Formula	Space group	Method	Magnetisation μ0M in r2SCAN [T]
Ba2ZnReO6	Fm-3m	DFT (r2SCAN)	0.09